We ran DFT-HSE06 on BaMoO3(SeO3) (space group P21/c) and found that its electronic permittivity is 3.57, its refractive index is 1.89, its birefringence is 0.151, its reflectance below the gap is 0.095 and its electronic polarisability is 14.8 Å³ per formula unit.
When BaIn2ZrF8 (space group P2/m) is calculated with DFT-HSE06, the electronic permittivity is 2.83, the refractive index is 1.68, the birefringence is 0.080, the reflectance below the gap is 0.065 and the electronic polarisability is 20.4 Å³ per formula unit.
When La2SiO4CN2 (space group P2_1/c) is calculated with DFT-r2SCAN, the electronic permittivity is 3.87, the ionic permittivity is 11.5, the refractive index is 1.97, the birefringence is 0.149, the reflectance below the gap is 0.106 and the electronic polarisability is 15.7 Å³ per formula unit.
When GaGeSe (space group R-3m) is calculated with DFT-HSE06, the electronic permittivity is 8.37, the refractive index is 2.89, the birefringence is 0.347, the reflectance below the gap is 0.236 and the electronic polarisability is 12.3 Å³ per formula unit.